[HSE06] HfZrRuZn [I4/mmm]: C44 = 80.17 GPa, ν_H = 0.274, longitudinal sound velocity v_l (polycrystalline) = 5.036 km/s, S-wave velocity of the polycrystalline material = 2.812 km/s, elastic Debye temperature θ_D = 358.0 K
[PET-OMat-S (machine-learned potential)] tetragonal RbNaIn₂Si₂ [P4mm]: C44 = 7.09 GPa, ν_H = 0.305, longitudinal sound velocity v_l (polycrystalline) = 3.068 km/s, S-wave velocity of the polycrystalline material = 1.625 km/s, elastic Debye temperature θ_D = 174.7 K
[EAM (force field)] rhombohedral Pt₃Ag₅ [R-3m]: C44 = 42.94 GPa, ν_H = 0.362, longitudinal sound velocity v_l (polycrystalline) = 4.002 km/s, S-wave velocity of the polycrystalline material = 1.860 km/s, elastic Debye temperature θ_D = 250.0 K
[PBEsol] cubic TiIrCuGa [F-43m]: C44 = 90.79 GPa, Drude plasma energy ħω_p averaged over directions = 3.905 eV, ρ × λ (directional average) = 10.47 10⁻¹⁶ Ω m², ν_H = 0.419
[PET-OMat-S (machine-learned potential)] tetragonal MgScNi [I4mm]: C44 = 42.51 GPa, ν_H = 0.292, longitudinal sound velocity v_l (polycrystalline) = 5.027 km/s, S-wave velocity of the polycrystalline material = 2.725 km/s, elastic Debye temperature θ_D = 345.8 K
[SevenNet-l3i5 (machine-learned potential)] trigonal MgCeCo₂P₂ [P-3m1]: C44 = 58.75 GPa, ν_H = 0.321, longitudinal sound velocity v_l (polycrystalline) = 5.632 km/s, S-wave velocity of the polycrystalline material = 2.894 km/s, elastic Debye temperature θ_D = 392.2 K
[PET-OMat-S+D3(BJ) (machine-learned potential)] rhombohedral Y₂GeBr₂ [R-3m]: C44 = 10.35 GPa, ν_H = 0.257
[PET-OMat-S (machine-learned potential)] rhombohedral Zn₂RuGa₃ [R-3m]: C44 = 54.64 GPa, ν_H = 0.370, longitudinal sound velocity v_l (polycrystalline) = 4.103 km/s, S-wave velocity of the polycrystalline material = 1.863 km/s, elastic Debye temperature θ_D = 247.3 K
[r2SCAN] MgLaAgIn [F-43m]: C44 = 23.04 GPa, ν_H = 0.345, longitudinal sound velocity v_l (polycrystalline) = 3.593 km/s, S-wave velocity of the polycrystalline material = 1.746 km/s, elastic Debye temperature θ_D = 200.0 K
[PET-OMat-S (machine-learned potential)] WRh [P4/mmm]: C44 = 181.8 GPa, ν_H = 0.283, longitudinal sound velocity v_l (polycrystalline) = 5.490 km/s, S-wave velocity of the polycrystalline material = 3.020 km/s, elastic Debye temperature θ_D = 406.8 K
[PET-MAD-S 1.6 (machine-learned potential)] PdAuCuSn2 [P3m1]: C44 = 15.20 GPa, ν_H = 0.406, longitudinal sound velocity v_l (polycrystalline) = 3.360 km/s, S-wave velocity of the polycrystalline material = 1.336 km/s, elastic Debye temperature θ_D = 169.1 K
[PET-OMat-S (machine-learned potential)] tetragonal Ti₃TaRu₄ [P4/mmm]: C44 = 88.72 GPa, ν_H = 0.305, longitudinal sound velocity v_l (polycrystalline) = 5.828 km/s, S-wave velocity of the polycrystalline material = 3.088 km/s, elastic Debye temperature θ_D = 417.0 K
[MACE-MPA-0 (machine-learned potential)] AgCuSn4 [P4/mmm]: C44 = 5.76 GPa, ν_H = 0.415, longitudinal sound velocity v_l (polycrystalline) = 3.148 km/s, S-wave velocity of the polycrystalline material = 1.201 km/s, elastic Debye temperature θ_D = 138.7 K
[PET-MAD-S 1.6 (machine-learned potential)] ZrMoIr6 [P4/mmm]: C44 = 229.5 GPa, ν_H = 0.201, longitudinal sound velocity v_l (polycrystalline) = 5.242 km/s, S-wave velocity of the polycrystalline material = 3.205 km/s, elastic Debye temperature θ_D = 427.7 K
[PBEsol] rhombohedral LiNbSeO₆ [R3]: C44 = 137.8 GPa, ν_H = 0.168, longitudinal sound velocity v_l (polycrystalline) = 7.497 km/s, S-wave velocity of the polycrystalline material = 4.735 km/s, elastic Debye temperature θ_D = 710.0 K
[PET-OMat-S (machine-learned potential)] trigonal Mn₈SeTe₇ [P3m1] (remark: not the ground state): C44 = 10.25 GPa, ν_H = 0.377, longitudinal sound velocity v_l (polycrystalline) = 3.337 km/s, S-wave velocity of the polycrystalline material = 1.481 km/s, elastic Debye temperature θ_D = 157.6 K